r²SCAN run on TaMoIr2 [P4/mmm] finished: bulk modulus = 313 GPa